First-principles data

Crystal	Space group	Method	G-modulus [GPa]	E [GPa]	Poisson's ratio ν	Density ρ [g cm⁻³]	K [GPa]	Universal anisotropy index A^U
Ca3Pt4Al4	I-43m	DFT-r2SCAN	20.3	56.5	0.39	7.33	88.1	0.26
LiMgPdSn-type TiFeCoSn	-	DFT-r2SCAN	93.2	232	0.25	8.32	152	0.14